DFT results

Compound  Space group  System  Functional  Remark  Result
unmodified copper (111)  -  ordered monolayer of the thiol C6H6S (R-SH → RS* + ½ H2, R = phenyl), molecular coverage 5.21 nm⁻², 2 per periodic cell  optB88-vdW on rev-vdW-DF2 geometries  not checked against measurements; without the metal adatoms that real thiolates bind  SAM formation energy per molecule vs the unfunctionalized surface and gas-phase precursor (negative if exothermic) -1.20 eV
splitting of the silicon model compound Si(SiH3)2(OH)-SiH3 at the Si-Si bond by the HF2⁻ anion in water  -  associative attack at 1 molar etchant, with 2 more water molecules included explicitly  LC-ωPBE-D3(BJ)/SMD//B3LYP-D4  this method missed its lab check  ΔG of the reactant complex vs. separated reactants (25 °C) 19.2 kJ/mol; G(TS1) − ΣG(isolated reactants) at 25 °C (Si–F bond formation and 2 H transfers) 58.3 kJ/mol; free energy of intermediate 1 (adduct) at 25 °C with respect to the separated reactants 37.2 kJ/mol; free energy of the Si–Si cleavage transition state TS2 at 25 °C relative to the reactants at infinite separation 95.7 kJ/mol; second-intermediate free energy referenced to the free reactants (bond broken, entering group bonded to the centre, 25 °C) 88.1 kJ/mol; Gibbs free energy change from the separated reactants to the product complex at 25 °C -75.3 kJ/mol
adsorbed CH2CCCHCHC on Rh(211)  -  -  rev-vdW-DF2  -  sum of net atomic Bader charges over the adsorbate -0.68 e; Δφ on adsorption at 1.07 nm² per adsorbate -0.58 eV; maximum harmonic vibrational wavenumber of the adsorbate 3070 1/cm
initially bare Si0.5Ge0.5(100), with buckled dimers (p(2×2)), after adsorbing 6.5 HF per nm²  -  removal of one surface atom as GeH2(g), 1.23 nm² cell  RPBE//r²SCAN+rVV10  not checked against measurements; a rebuilt layer, which a real surface needn't reach; an upper bound; one random arrangement of the alloy  E_removal (easiest site found, any ligands from the surface) 1.93 eV
gas-phase dissociative ionization e⁻ + Ru(allyl)I(CO)3 → RuI(CO)3 + allyl⁺ + 2 e⁻  -  -  ωB97M-V//ωB97X-D3(BJ)  not checked against measurements  thermochemical threshold at 0 K 10.52 eV
tetragonal LaSi2  I4_1/amd  missing silicon atom (v_Si)  DFT-r2SCAN  -  defect relaxation volume (216-site supercell) -5.5 Å3; minimum distance between the vacant lattice site and Si 2.27 Å
alpha-BeO  -  zinc interstitial defect (Zn_i), best-case growth conditions for incorporation, μ_Zn = 0 eV with the elemental standard state as zero  r²SCAN with HSE06 band edges  a lower state may be missing; not checked against measurements  formation energy in the 0 charge state with the Fermi level at the valence band maximum 11.04 eV; formation energy in the -1 charge state with the Fermi level at the valence band maximum 19.94 eV; formation energy in the -2 charge state with the Fermi level at the valence band maximum 27.84 eV
amorphous In-Ga-Zn-O (In:Ga:Zn = 1:1:4)  -  O atom (bonded to 1 In, 1 Ga and 2 Zn at 1.86 to 2.28 Å), quenched sample no. 4, free of defects  LAK on r²SCAN geometries  such values missed their lab check; a learned potential made the glass  ¹⁷O quadrupolar coupling constant C_Q -1.96 MHz
dissociative attachment process e + GeOI → I + GeO⁻ in the gas phase  -  -  CCSD(T)//ωB97X-D3(BJ)  not checked against measurements  thermochemical threshold at 0 K 0.00 eV
amorphous In-Ga-Zn-O (In:Ga:Zn = 4:2:3)  -  O atom (bonded to 3 In and 1 Ga; 3.85 Å from the defect) at an O vacancy holding two H (charge +2; as one H on metal and a hydroxyl; the missing O was bonded to 2 In and 2 Ga; nearest metals Ga at 1.8 Å, Ga at 2.2 Å, In at 2.4 Å, In at 2.5 Å and Zn at 3.5 Å)  LAK on r²SCAN geometries  such values missed their lab check; a learned potential made the glass  ¹⁷O quadrupolar coupling constant C_Q 1.20 MHz
(323) twin plane boundary in C11b-phase WSi2  -  -  PBEsol with spin–orbit coupling + Landauer transport  the same calculation in r2SCAN missed its lab check on pure metals' clean boundaries; sensitive to the cell, as the crystal has few channels  AR 13.8 fΩ m²; mean electron reflection probability 66.7 %; area-normalized Landauer conductance 0.04839 ×10¹⁵ S/m²
TiO2 (rutile phase, 8-f.u. supercell, 1 Ti replaced with Hf)  -  (110) film coherently strained to RuO2, space group P1, ideal rutile axes with a ≤ b  DFT (LDA)  not checked against measurements; functionals disagree on how polar it is; for one orientation of the dopants; the cell is polar, so this may be a frozen ferroelectric's response; undoped rutile TiO2 comes out much too soft; includes local shifts around the defects  polarization P from ionic displacements and formal charges 2.3 μC/cm2
O-site vacancy at the (010)-plane 180° domain wall in Pca2₁ orthorhombic HfO2  -  tetragonal mode in antiphase across the wall, in-register polar layers (Pbca-like), +2 charge state, defect position (0.25, 0.75, 0.25) in nonpolar parent cell units, O site of coordination number 3, one defect every 106 Å² of wall, wall motion via oxygen crossing the cation layer  HSE06 on r²SCAN+rVV10 geometries  not checked against measurements  clean-wall barrier for an equal wall area 1.720 eV
*Mo(CO)4 → *Mo(CO)3 + *CO on the Si-terminated (110) facet of Mo5Si3  -  -  rev-vdW-DF2  this method puts whole depositions too far uphill  reaction energy relative to isolated adsorbed species, without coadsorbate interactions -0.29 eV
dissociative electron attachment to gas-phase Ir(SiH3)(CO)3 forming SiH3⁻ and Ir(CO)3  -  -  PBE0-D3(BJ)//ωB97X-D3(BJ)  not checked against measurements  thermochemical threshold at 0 K 1.76 eV
Ne–In pair (neutral atoms, isolated)  -  lowest electronic state found, interaction energy divided by the bare nuclear Coulomb repulsion  scalar-relativistic r²SCAN  not checked against measurements  V(r)/[Z₁Z₂e²/(4πε₀r)] at a separation of 1.1 Å 0.00874; V(r)/[Z₁Z₂e²/(4πε₀r)] at a separation of 1.2 Å 0.00601; V(r)/[Z₁Z₂e²/(4πε₀r)] at a separation of 1.3 Å 0.00413; V(r)/[Z₁Z₂e²/(4πε₀r)] at a separation of 1.4 Å 0.00284; V(r)/[Z₁Z₂e²/(4πε₀r)] at a separation of 1.5 Å 0.00197; V(r)/[Z₁Z₂e²/(4πε₀r)] at a separation of 1.6 Å 0.00138
TiN(111) with a mixed O/OH termination (O:OH = 2:1) filling all sites of the next N layer  -  C atom (in C5H14AlO; bonded to 3 H and Al; one of 2 alike) of reacted AlMe2(OiPr) (turned into C5H14AlO (with H from the slab, on O)), adsorbed at an areal density of 1.08/nm²  PBEsol ΔSCF on r²SCAN+rVV10 geometries  its lab check passed, but had no case like this; an idealized termination; other products may be lower; the hole is probably overscreened in this small cell  BE(C 1s) relative to the Fermi edge with single-line experimental calibration 284.49 eV
gas-phase reaction ZnH(OiPr) → Zn + iPrOH  -  -  transition-state theory on ωB97M(2)//PBE0-D3(BJ)  not checked against measurements  log10(k∞/s⁻¹) at 200 °C -16.2; log10(k∞/s⁻¹) at 300 °C -10.9; log10(k∞/s⁻¹) at 400 °C -7.2
amorphous HfO2 on amorphous InGaZnO4  -  O atom (bonded to 1 Zn at 1.96 Å and 2 Hf at 1.98 to 2.36 Å; 2.1 Å into the amorphous HfO2 from the interface) in a stack  PBEsol ΔSCF on HSE06 geometries  atoms' shifts narrowly missed their lab check; one small model of the interface; the band offset between the layers probably has the wrong sign  ΔBE(O 1s) vs. the amorphous InGaZnO4 interior mean -0.92 eV; initial-state contribution to the O 1s core-level shift relative to the mean line inside the amorphous InGaZnO4 -0.94 eV; core-hole screening contribution to the O 1s shift with respect to the average line in the interior of the amorphous InGaZnO4 0.02 eV
sinoite (Si2N2O)  -  missing nitrogen atom (v_N), N↑ − N↓ equivalent to 0 μB at q = +1 and 1 μB at q = 0  DFT-HSE06  the same atoms are lower as another defect; such values missed their lab check  Franck–Condon energy E_FC in final charge state +1, from the ground-state geometry of initial charge state 0 1.33 eV; Huang–Rhys factor S for relaxation in charge state +1 from the geometry of charge state 0 38; accepting-mode phonon energy ħΩ for charge state +1, along the +1/0 configuration coordinate 30 meV; Franck–Condon energy E_FC in final charge state 0, from the ground-state geometry of initial charge state +1 1.48 eV; Huang–Rhys factor S for relaxation in charge state 0 from the geometry of charge state +1 38; accepting-mode phonon energy ħΩ for charge state 0, along the +1/0 configuration coordinate 35 meV
bare Mo(110)  -  reaction AlEt3 → C6H14Al* + H* (by C-H scission; AlEt3 = triethylaluminium) at a full inhibitor layer of butanethiol (bound by BuSH → C4H9S* + ½ H2; 5.9 per nm²), 1.54 nm² cell, gas at 10 Pa  transition-state theory on r²SCAN+rVV10  not checked against measurements; a structure isn't fully relaxed; from a constrained structure, not a true saddle; the final products' energy is unknown; the inhibitors move aside, over an unknown barrier; with estimated vibrations  lg(r_net / s⁻¹) per site, competing pathways excluded, T = 150 °C -31.9; lg(r_net / s⁻¹) per site, competing pathways excluded, T = 250 °C -26.4; lg(r_net / s⁻¹) per site, competing pathways excluded, T = 350 °C -22.6
Be–I pair (neutral atoms, isolated)  -  spin-polarized (unrestricted), lowest state found  scalar-relativistic r²SCAN  -  N↑ − N↓ at 1.6 Å separation 1; N↑ − N↓ at 1.8 Å separation 1; N↑ − N↓ at 2 Å separation 1
the coincidence interface of NiAl(110) with Al-terminated α-Al2O3(0001)  -  matched at 8:5 surface cells, rotated by 0°, Al2O3 strained by -1.8% and -3.7%  r²SCAN+rVV10  the same calculation in r2SCAN missed its lab check; an idealized interface; the partner is strained, as a thick film wouldn't be; a lower structure may exist; the conductor's atoms have changed the termination  work of adhesion 2.37 J/m2
InGaZnO4 in the amorphous phase  -  In atom (neighbours O at 2.06, 2.08, 2.19 and 2.27 Å; H at 1.85 Å; nearest metal In at 3.13 Å; 1.85 Å from the defect) at an O vacancy holding two H (charge +2; as one H on metal and a hydroxyl; the missing O was bonded to 2 In and 1 Zn; nearest metals In at 2.0 Å, In at 2.3 Å, Zn at 2.7 Å, Ga at 3.4 Å and Ga at 3.6 Å)  r²SCAN ΔSCF  not checked against measurements; a learned potential made the glass; the structure isn't a minimum in HSE06; without the cell's charged background, about 0.2 eV higher per unit of positive charge  In 3d binding energy relative to the average for indium in the defect-free film 0.52 eV
ferroelectric LiNbO3  -  tantalum interstitial defect (Ta_i)  DFT-r2SCAN  -  distance between Ta and its nearest neighbor O in the +4 charge state 1.92 Å; distance between Ta and its nearest neighbor O in the +3 charge state 2.01 Å
a-Al2O3 slab with 7.2 surface OH per nm²  -  H2 adsorbed on a full inhibitor layer of aniline (bound by aniline + OH* → C6H6N* + H2O; 4.5 per nm²), lateral cell area: 1.11 nm²  ωB97M-V//r²SCAN+rVV10  r2SCAN+rVV10 missed its lab check on layers' densities and losses; one patch of a glass that a learned potential made; the slab has a lower form  non-dissociative adsorption energy (negative if bound) -0.09 eV
reaction Co(CH2CHCH2)(CO)3(g) → Co(s) + 1/2 C2H4(g) + C2H2(g) + 3 CO(g) + 1/2 H2(g)  -  -  r²SCAN+rVV10//rev-vdW-DF2  this method missed its lab check, putting depositions too far uphill  reaction energy without zero-point or thermal corrections 5.01 eV; reaction Gibbs energy at 200 °C with all gaseous species at partial pressures of 1 bar 1.88 eV; reaction Gibbs energy at 300 °C with all gaseous species at partial pressures of 1 bar 1.31 eV; reaction Gibbs energy at 400 °C with all gaseous species at partial pressures of 1 bar 0.74 eV
neutral aqueous hydrolysis of Ga(OH)2(H2O)–PH2 (a cluster mimicking GaP) at the Ga–P bond  -  pure-water hydrolysis, 3 explicit water molecules added  PBE0-D3(BJ)/SMD//B3LYP-D4  this method missed its lab check; the metal has fewer neighbors than in many solids, so may react far more easily than its film; the metal may hold too few waters; ωB97M-V's barriers on metals are below measured ones  largest free energy barrier at 25 °C measured from the reactants or any preceding minimum 58.0 kJ/mol; log10 of the pseudo-first-order Eyring rate constant per bond in s⁻¹ at 25 °C in pure water 2.6
dissociative electron capture by gaseous PtBr(CO) to form the PtBr⁻ anion and neutral CO  -  -  PBE0-D3(BJ)//ωB97X-D3(BJ)  not checked against measurements; includes a large, rough spin-orbit shift  thermochemical threshold at 0 K 0.60 eV
alpha-As2Te3  C2/m  magnesium interstitial defect (Mg_i), best-case growth conditions for incorporation, μ_Mg = -2.12 eV with the elemental standard state as zero  r²SCAN+rVV10 with HSE06 band edges  a lower state may be missing; not checked against measurements  formation energy in the +2 charge state with the Fermi level at the valence band maximum 0.39 eV; midgap formation energy 1.15 eV
V2GaC MAX phase  -  DFT-r2SCAN optimised crystal structure  LAK  -  ρ₀λ product along a (constant mean free path approximation) 9.75 ×10⁻¹⁶ Ω m²; ρ₀λ product along c (constant mean free path approximation) 21.1 ×10⁻¹⁶ Ω m²; ρλ (constant λ, from direction-averaged σ) 11.9 ×10⁻¹⁶ Ω m²
surface reaction Co(CH2CHCH2)(ads) + H(ads) → Co(ads) + CH3CHCH2(ads) on Co/Si-terminated CoSi(100)  -  -  optB88-vdW//rev-vdW-DF2  the same calculation in rev-vdW-DF2 missed its lab check; the saddle is only one stage's, and another may be higher; DFT didn't follow the whole path; the saddle is mainly another motion than the bond's breaking  activation barrier from reactants adsorbed at infinite separation 0.88 eV